{"compound": "ZnMnTe2", "space_group": "Pmmm", "system": "+1.5% biaxial strain in the (010) plane", "method": "DFT (PBEsol)", "net magnetic moment [μB/atom]": 0.00}
{"compound": "FePdPt2", "space_group": "Pmmm, #47", "system": "at the lattice parameters of FePt2Ni", "method": "DFT (PBEsol)", "net magnetic moment [μB/atom]": 0.87}
{"compound": "AgMnMoO4", "space_group": "Imma, #74", "method": "PBE+U", "net magnetic moment [μB/atom]": 0.86}
{"compound": "AgO4VZn", "space_group": "P4_122, #91", "method": "r2SCAN meta-GGA", "net magnetic moment [μB/atom]": 0.00}